Within r2SCAN meta-GGA, cobalt diffusion by exchange with a vacancy in cubic titanium carbide (TiC) (Fm-3m) (on C's site, paired with a vacancy of C) is found to have a Bader charge on Co at the saddle point of -0.50 e, a μ(Co) at the transition state of 0.57 μB, a defect relaxation volume in the saddle-point configuration of 14.4 Å3, a nearest cobalt-carbon distance at the transition state of 1.87 Å and a nearest cobalt-titanium distance at the transition state of 2.12 Å.
the conversion of Ti(CH3C(CH2)CH3)Br3* to TiBr3* plus CH3C(CH2)CH3* on the Al3Ti(110) slab terminated by aluminum was studied in optB88-vdW//rev-vdW-DF2 (remark: this method puts whole depositions too far uphill; the program warned about an electronic state), where its ΔE_rxn (species adsorbed separately) equals 0.04 eV.
Within r2SCAN meta-GGA, the Σ11 (995)/(-3 -3 13)[1-10] asymmetric tilt grain boundary in diamond-cubic Si (remark: not checked against measurements) is found to have a work of separation from the relaxed surface energies of the pristine crystal of 2.78 J/m^2 and a work of separation of the perfect crystal along the grain boundary planes of 3.55 J/m^2.
the gas-phase dissociative ionization e⁻ + YH(vinyl)2 → YH(vinyl) + C2H3⁺ + 2 e⁻ was studied in r²SCAN-D4//ωB97X-D3(BJ) (remark: not checked against measurements), where its thermochemical threshold at 0 K equals 12.06 eV.
an Al atom inserted into amorphous TiSi2O6 (charge +3, mean over cells) was studied in r2SCAN meta-GGA (remark: a learned potential made the glass), where its Bader charge of Al at the transition state of migration equals 2.58 e, its N↑ − N↓ at the saddle point of migration equals 0 μB, its first-neighbor distance of Al at the saddle point for migration equals 1.73 Å and its strain energy of the amorphous host at the migration saddle point equals 7.12 eV.
Within transition-state theory on optB88-vdW//r²SCAN+rVV10, HfCl4 adsorbed on a full inhibitor layer of butyltrihydroxysilane (bound by Si(nBu)(OH)3 + NH2* → SiC4H11O3* + NH3; 3.4 per nm²) on amorphous Si3N4 with surface densities of 4.3 NH2 and 4.3 NH per nm² (1.16 nm² cell) (remark: not checked against measurements; it binds more strongly between the inhibitors; one patch of a glass that a learned potential made; rates may be too high at low temperature; the slab has a lower form; with estimated vibrations) is found to have an Arrhenius parameter E_a of molecular desorption at 250 °C of 1.03 eV, a common logarithm of k_des in s⁻¹ for the molecularly adsorbed species leaving intact at 150 °C of 6.5, a common logarithm of k_des in s⁻¹ for the molecularly adsorbed species leaving intact at 250 °C of 8.9 and a common logarithm of k_des in s⁻¹ for the molecularly adsorbed species leaving intact at 350 °C of 10.5.
Within r2SCAN meta-GGA, phosphorus on the oxygen site in monoclinic IGZO (InGaZnO4) (P2/m) (with its cations ordered, on the O site with 2 Ga + 2 Zn neighbours at a mean 2.03 Å, net spin 1 μB at charge +2 and 0 μB at charge +1) (remark: one charge is never the lowest (negative U); such values missed their lab check) is found to have a ΔE_rel at q = +2, initial geometry q = +1 of 0.75 eV, a Huang–Rhys factor in charge state +2, starting from the geometry of charge state +1 of 25, an effective phonon energy ħΩ in charge state +2, along the +2/+1 configuration coordinate of 23 meV, a ΔE_rel at q = +1, initial geometry q = +2 of 0.88 eV, a Huang–Rhys factor in charge state +1, starting from the geometry of charge state +2 of 29 and an effective phonon energy ħΩ in charge state +1, along the +2/+1 configuration coordinate of 24 meV.
The reaction [C4H10O3P]* + Ru(tmm)(CO)3 → [C4H10O3P]Ru(tmm)(CO)2* + CO (Ru(tmm)(CO)3 = tricarbonyl(trimethylenemethane)ruthenium) at a full inhibitor layer of butylphosphonic acid (bound by BuPO3H2 + OH* → PC4H10O3* + H2O; 3.4 per nm²), less one molecule per cell, on amorphous SiO2 with 4.1 OH/nm² (1.45 nm² cell) was studied in HSE06-D3(BJ)//r²SCAN+rVV10 (remark: not checked against measurements; one patch of a glass that a learned potential made; the slab has a lower form), where its E(adsorbed products) − E(separated reactants) equals 0.53 eV and its ΔE_rxn (separated reactants → separated products) equals 0.76 eV.
Within a mean-field microkinetic model on rev-vdW-DF2 (worse than guessing on published processes), the Ni/Si-terminated (111) face of NiSi exposed in turn to Ni(acac)2, SiCl4 and H2 during thermal ALD of NiSi (doses: 10 Pa for 2 s then 100 Pa for 10 s then 100 Pa for 10 s, with 5 s purges, acac: acetylacetonate) (remark: this model missed its lab check; growth from the precursor alone may be false; the model has no sink for the precursor's carbon, so any that stays limits growth; saturation is unsure, as dense layers rebuild the surface; no growth of NiSi, with solid C favoured; that may be false, as this functional puts deposition too far uphill; not yet steady) is found to have a net Ni atom uptake per ALD cycle at 200 °C of 0.0088 atoms/nm², a net Si atom uptake per ALD cycle at 200 °C of 0.00 atoms/nm², a net Ni atom uptake per ALD cycle at 300 °C of 0.0065 atoms/nm², a net Si atom uptake per ALD cycle at 300 °C of 0.010 atoms/nm², a net Ni atom uptake per ALD cycle at 400 °C of 0.12 atoms/nm² and a net Si atom uptake per ALD cycle at 400 °C of 0.092 atoms/nm².
Within ωB97M-V/SMD//B3LYP-D4 with 12 explicit outer waters plus a DLPNO-CCSD(T) correction found without them, the aqueous equilibrium [Bi(H2O)8]³⁺ + HO2⁻ ⇌ [Bi(H2O2)(OH)(H2O)4]²⁺ + 3 H2O (ligand, in any protonation state: peroxide) (remark: the same calculation in ωB97M-V/SMD missed its lab check; the method's mean absolute error on like measurements is 2.3 log units) is found to have a lg K for complex formation at 25 °C of 9.4.
Sn-site Zn in free-standing 1T-SnS2 single layer was studied in r²SCAN+rVV10 (remark: such values missed their lab check), where its (0/2-) level relative to the valence band maximum equals 1.55 eV, its (0/2-) level's depth below the conduction band minimum equals 0.40 eV and its CTL (0/-2) w.r.t. vacuum equals -5.56 eV.
Off-center substitutional Cl at the Ru site in tetragonal Al3Ru2 (I4/mmm) was studied in PBEsol + defect scattering theory (remark: not checked against measurements), where its Δρ_0,avg/c in the dilute limit equals 58.6 μΩ cm per at.%.
a 4-atom Mn cluster on Cu(111) (lowest heaped or upright form) was studied in r²SCAN+rVV10, where its minimum Mn-Mn interatomic distance in the cluster equals 2.63 Å, its shortest adsorbate–Cu(surface) distance equals 2.46 Å, its sum of the Bader charges of the cluster atoms equals 1.25 e, its net spin magnetization of the cluster by Hirshfeld partitioning equals 0.3 μB and its adhesion energy relative to the free cluster frozen in its supported geometry (positive = bound) equals 6.35 eV.
A C atom (bonded to 3 H and Ga; C-Ga 1.97 Å; one of 2 alike) of intact adsorbed GaMe3 on O(2×2)/Ru(0001) surface with hcp-site O at 1/4 ML coverage (coverage 0.99 per nm²) was studied in r²SCAN+rVV10 (remark: at best metastable, as a reacted form is lower), where its r(C-H) equals 1.09 Å and its vertical offset Δz from the highest non-H atom of the pre-adsorption surface equals 2.5 Å.
layered hexagonal (held flat) AlN with Mg on 16.7% of the cation sites and Ta on 8.33% of the cation sites (clamped to the wurtzite phase's (0001) plane at -1% biaxial strain, one quasi-random Al36Mg8Ta4N48 cell) was studied in r²SCAN+rVV10, where its mean Al charge state from Bader partitioning, positive for electron loss equals 2.52 e, its mean Mg charge state from Bader partitioning, positive for electron loss equals 1.70 e, its mean Ta charge state from Bader partitioning, positive for electron loss equals 2.52 e and its mean N charge state from Bader partitioning, positive for electron loss equals -2.38 e.
The phosphorus–vacancy pair (P_Ge–V_Ge) in germanium-I (at the measured lattice, charge -3, atom: Ge with 5 Ge at 2.50 to 3.22 Å, 2.0 Å from the defect) was studied in r²SCAN ΔSCF (remark: such values missed their lab check; one k-point can split like atoms by about 0.3 eV), where its Ge 2p binding energy shift with respect to the pristine bulk equals -1.24 eV, its initial-state component of the germanium 2p XPS chemical shift, referenced to the defect-free host equals -1.24 eV and its final-state term of the Ge 2p CLS (referenced to the defect-free bulk) equals 0.00 eV.